Computed values

| Formula | Symmetry | System | Theory | Remark | Result |
|---|---|---|---|---|---|
| Ge substituting for Ni in amorphous Ni₅₀Ta₅₀ | - | unweighted average over sites | RPBE on r²SCAN geometries | the same calculation in r2SCAN missed its lab check; a learned potential made the glass; only 2 sites gave a value; sites were chosen for an easy hop of the host's atom | activation energy of the vacancy hop relative to that of Ni itself (difference in barriers minus vacancy binding) -0.34 eV |
| XeF2 adsorbed on bare Al(111) | - | coverage 0.91 per nm², reacted: split into Xe (unbound) and 2 × F (on Al), 2 Xe-F bonds opened | r²SCAN+rVV10 | - | shortest F-Al bond length between adsorbate and surface 1.68 Å |
| reaction Mo(PF₃)₅* → Mo(PF₃)₄* + PF₃* on Mo/Si-terminated tetragonal MoSi₂(110) | - | - | RPBE//rev-vdW-DF2 | only an estimate, as no saddle converged | activation energy from the adsorbed reactant 0.47 eV |
| hydroxylated α-cristobalite SiO₂(101) (single silanols, 4.9 OH/nm²) | - | band of the antisymmetric deformation of CH3 bonded to Si (6 modes per cell) at the reacting site before the step O-SiMe3* + SiH2(NEt2)2 → O-SiH2(NEt2)* + SiMe3(NEt2) (earlier: SiMe3(NMe2) binds at O-H and loses NMe2 as HNMe2), cell area 1.6 nm² | rev-vdW-DF2 | such values missed their lab check in r2SCAN+rVV10 | ω_harm (intensity-weighted mean) 1414 cm-1 |
| gas-phase reaction MoO₂I₂ + CH₃CH(CH₃)OH → MoO₂(CH₃CH(CH₃)O)I + HI | - | - | ωB97M-V//ωB97X-D3(BJ) | this method missed its lab check on activation energies | enthalpy of activation at 298 K (singlet pathway, from separated reactants) 29.2 kJ/mol |
| w-aluminum nitride | - | Ruᵢ, net charge +2 e | r2SCAN | - | on-site IFC of Ru (softest axis) 30.1 eV/Å²; Ru self-force constant in the principal direction of intermediate stiffness 42.9 eV/Å²; maximum principal value of the onsite force-constant tensor Φ_ii of the ruthenium atom 42.9 eV/Å² |
| Pt₂Al₃ | P3̄m1 | freestanding 1.04 nm thick membrane with (0001) surface orientation, made, 10 atomic layers, Al termination top and bottom, bulk-truncated d_12(Al–Pt) = 0.97 Å | r2SCAN | - | relaxed d_1,2 (top layer = 1) 0.820 Å; relaxed d_2,3 (top layer = 1) 0.816 Å; relaxed d_3,4 (top layer = 1) 0.976 Å |
| europium-doped ZrO₂ in the polar Pca2_1 phase, Eu on 12.5% of cation sites with compensating V_O on 3.12% of O sites | - | zero pressure, one Zr₂₈Eu₄O₆₂ SQS | LDA | not checked against measurements; a more distorted form of the stress-free polar phase is lower | B_VRH 205 GPa; G_VRH 82 GPa |